Formula & Symmetry & Case & Functional & Remark & Surface energy [J/m2] \\
\hline
DyNi4B & P6/mmm & (10-11) facet, no spin & r2SCAN & - & 2.19 \\
KNaSb2Se4 & P-1 & (01-1) facet & r2SCAN+rVV10 & - & 0.29 \\
Ca2Ir2In & Immm & (001) facet & PBEsol & - & 0.90 \\
W5Mo & Cmmm & (131) facet & r2SCAN+rVV10 & - & 3.84 \\
CuSbS2 & C2/c & (111) facet & r2SCAN+rVV10 & - & 0.43 \\
TlSb2I3 & C2/m & (20-1) surface & r2SCAN+rVV10 & - & 0.18 \\
La5Ge3N & P4/ncc & (201) surface & PBEsol & - & 0.95 \\
Nb2RhB2 & P4/mnc & (310) surface & r2SCAN & - & 2.81 \\
Cu2Al2Te3Se & C2 & (001) facet & r2SCAN+rVV10 & - & 0.57 \\
La3InO6 & Cmc21 & (221) facet & r2SCAN & - & 0.93 \\
Mg4CdSe5 & P3m1 & (01-11) facet & r2SCAN+rVV10 & perhaps lowered by a distortion & 0.66 \\
KTlS & Pnma & (101) facet & PBEsol & - & 0.20 \\
tetragonal CrB & - & (114) facet, no spin & PBEsol & - & 3.65 \\
Nd2BiO2 & I4/mmm & (101) facet & r2SCAN+rVV10 & - & 0.97 \\
Fe2Pd & Fd-3m & (111) surface & r2SCAN & - & 2.07 \\
KNi2CoO6 & C2/m & (001) facet, no spin & r2SCAN+U & may be polar & 1.06 \\
PtSiS & P213 & (100) facet & r2SCAN+D4 & - & 1.47 \\
Ca2Ga2O5 & Ima2 & (211) surface & r2SCAN & - & 1.39 \\
AgZnAuSiTe4 & I-4 & (101) surface & r2SCAN & - & 0.25 \\
Y3ScO6 & R-3 & (0001) facet & r2SCAN & - & 1.42 \\
Mg2AlSbN4 & I-4 & (110) surface & r2SCAN & - & 2.59 \\
YZr2B6 & P6/mmm & (10-12) facet & r2SCAN & - & 2.87 \\
CdGa6As4Se4 & F-43m & (100) surface & r2SCAN+rVV10 & - & 0.73 \\
Ba6ThO8 & Fm-3m & (110) facet & r2SCAN & - & 0.69 \\
ScInS2 & R-3m & (0001) facet & r2SCAN+rVV10 & may be polar & 0.67 \\
TiGeO4 & I-4m2 & (112) facet & r2SCAN & - & 1.08 \\
CsYZnTe3 & Cmcm & (010) facet & r2SCAN & - & 0.22 \\
GaAlO3 & R3c & (10-14) facet & r2SCAN & may be polar & 1.99 \\
CaV2O6 & P-3 & (11-20) facet & r2SCAN & - & 0.38 \\
ZrP2O6S & I-42d & (110) surface & r2SCAN+rVV10 & - & 0.62 \\
Mn3Co4Ge & I4/mmm & (100) facet & r2SCAN & - & 2.20 \\
Cd2Ge2As3P & C2 & (110) facet & r2SCAN+rVV10 & - & 0.83 \\